Calculated properties

[harmonic transition-state theory on RPBE//rev-vdW-DF2] reaction Ta(NH3)Cp(CO)4* → Ta(NH3)Cp(CO)3* + CO* on N-terminated ε-TaN(10-11): lg(k_fwd/s⁻¹) at 200 °C = 10.9, lg(k_fwd/s⁻¹) at 300 °C = 11.2, lg(k_fwd/s⁻¹) at 400 °C = 11.4, log10 of the reverse reaction rate per site in s⁻¹ at unit coverages and 300 °C = 6.1
[r2SCAN on HSE06 geometries] α-alumina, complex of a substitutional nitrogen impurity at the oxygen site and a substitutional zinc impurity at the aluminum site (NO–ZnAl), charge +1, spin 1/2, about C1 symmetry, nucleus: Al with 6 O at 1.83 to 1.99 Å, 2.87 Å from the atom with the most spin (remark: this charge is never the stable one): quadrupole coupling constant C_Q(²⁷Al) = 4.88 MHz, atomic spin population (Voronoi partitioning) = 0.007 electrons
[r2SCAN on r2SCAN+rVV10 geometries] a free-standing (001) film of 6 cation layers cut from monoclinic (P21/c) HfO2, 2×1 cell, bare, doped with 2 Sm for Hf and 1 O vacancy per 53 Å² cell, dopants in the second cation layer (remark: the same calculation in r2SCAN+rVV10 missed its lab check; includes a move of the O vacancy to the surface; the doped film is only metastable with the dopants in the middle): E_seg (vs. film center, < 0 favorable) = -0.373 eV per Sm
[transition-state theory with Eckart tunneling on r2SCAN-D4//ωB97X-D3(BJ)] the gas-phase protolysis SiH(N(CH3)2)3 + HI → SiHI(N(CH3)2)2 + HN(CH3)2 (remark: the same calculation in ωB97M-V missed its lab check on rates; overstated, as the saddle lies below the reactants): log₁₀ of the rate coefficient in cm³ molecule⁻¹ s⁻¹ at 100 °C in the high-pressure limit = -12.4, log₁₀ of the rate coefficient in cm³ molecule⁻¹ s⁻¹ at 200 °C in the high-pressure limit = -12.8, log₁₀ of the rate coefficient in cm³ molecule⁻¹ s⁻¹ at 300 °C in the high-pressure limit = -13.0, log₁₀ of the rate coefficient in cm³ molecule⁻¹ s⁻¹ at 400 °C in the high-pressure limit = -13.2
[r2SCAN with HSE06 band edges] ordered Ga0.75Al0.25P (P-43m, No. 215), sodium interstitial (Na(i)), alloy with ordered site occupancies, growth conditions best suited to forming the defect, μ_Na − μ_Na(elemental) = -0.5 eV (remark: a lower state may be missing; not checked against measurements): E_form at the VBM (q = +1) = 0.55 eV, formation energy (E_F = E_g/2) = 1.70 eV
[GGA-PBEsol] clean (110) surface of molybdenum, band of the symmetric Mo-N stretch of N bonded to two C and two Mo (mixed with the motion of the slab's own bonds; one mode per cell) at the reacting site after the step SiMe3(NMe2) → SiMe3* + NMe2*, lateral cell size 1.1 nm² (remark: not checked against measurements; the product may have lower forms): infrared intensity I_⊥ (per cell, field perpendicular to the surface plane) = 0.8 km/mol
[PBEsol on r2SCAN geometries] tantalum (P42/mnm, No. 136), interstitial zinc (Zn(i)) diffusion (remark: not checked against measurements; activation energies built on it missed their lab check): diffusion barrier along [001] = 0.89 eV, migration barrier in all three dimensions = 1.00 eV
[RPBE on r2SCAN geometries] sodium interstitial in amorphous Cu50Zr50, initially placed in the largest voids and relaxed, averaged over sites (remark: the same calculation in r2SCAN missed its lab check; a learned potential made the glass; single hops understate the barrier to diffusion): lowest barrier for a single hop = 1.00 eV
[r²SCAN] rutile titanium dioxide, substitutional gold impurity at the titanium site (AuTi), total magnetic moment 0 μB for q = -1 and 1 μB for q = -2 (remark: depends on the cell's size; a lower state was found): mass-weighted displacement ΔQ between charge states -1 and -2 = 1.45 amu^½ Å, max. atomic displacement, -1/-2 = 0.13 Å
[ωB97M-V//ωB97X-D3(BJ)] gas-phase ligand exchange Ti(CH3)2Cp2 + BH3 → TiH(CH3)Cp2 + BH2CH3 (remark: not checked against measurements): enthalpic barrier at 298 K from infinitely separated reactants along the singlet reaction path = -5.0 kJ/mol
[r²SCAN] V_Si with 4 H atoms added, near the interface of Si4O5N2 on Si(001), 1.0 Å from interface 1 on the Si side (remark: one site in one model; shallow levels aren't counted): stable charge state throughout the Si band gap = 0.00 e
[DLPNO-CCSD(T)/CBS//B3LYP-D4 plus ωB97M-V/SMD solvation] the aqueous reaction NH2OH + Si(SiH3)4 → Si(ONH2)(SiH3)3 + SiH4, undissociated molecules at 1 mol/L in pure water, no explicit solvent (remark: checked against only a few measurements): ΔG of reaction (25 °C) = -37.4 kJ/mol